Crystal & Symmetry & Theory & Result \\
\hline
Ir1 Mg1 Sb1 & F4̄3m & DFT (r2SCAN) & rms electron velocity at the Fermi level 7.64 10⁵ m/s; plasma frequency for light polarized along a 6.56 eV; unscreened plasma frequency along b 6.56 eV; ω_p,c 6.56 eV \\
Mg3 Rh4 Sb1 & R3̄m & DFT (r2SCAN) & rms electron velocity at the Fermi level 6.29 10⁵ m/s; plasma frequency for light polarized along a 4.02 eV; unscreened plasma frequency along b 4.02 eV; ω_p,c 3.99 eV \\
Ga1 Y4 Zn3 & Pmm2 & DFT (r2SCAN) & rms electron velocity at the Fermi level 3.72 10⁵ m/s; plasma frequency for light polarized along a 4.55 eV; unscreened plasma frequency along b 3.17 eV; ω_p,c 1.95 eV \\
A15 Zr3Au & Pm-3n & DFT (r2SCAN) & rms electron velocity at the Fermi level 3.37 10⁵ m/s \\